| Formula | Symmetry | Case | Functional | Remark | Substitution energy [eV] |
|---|---|---|---|---|---|
| Bi4Cu3La3 | #220 | substitutional Sb impurity at the Bi site (Sb_Bi), 1 of 16 replaced | LDA | doubtful: it includes the strain energy of another functional's geometry | -0.42 |
| AgLaCa2F8 | #139 | substitutional Sr impurity at the Ca site (Sr_Ca), 1 of 4 replaced | AM05 | doubtful: it includes the strain energy of another functional's geometry | 0.00 |
| Co6Zr2B | #225 | substitutional Ni impurity at the Co site (Ni_Co), 1 of 24 replaced | HSE | doubtful: the cells may differ in a second way, such as a distortion that only some of them made, so their differences needn't come from the stated change | -0.90 |
| D022 TaPd3 | I4/mmm | Cd substituting for Ta, 1 in 9 | PET-OMat-S (machine-learned potential) | - | 0.38 |